Calculated properties

[DFT (PBEsol)] Hf2VC3 [I4/mmm]: near-Fermi-level density of states (DOS, window half-width ≈ 0.2 eV) = 0.378 states/eV per atom
[r2SCAN meta-GGA] Zn2Ge2SbP3 [C2]: bulk modulus K = 74 GPa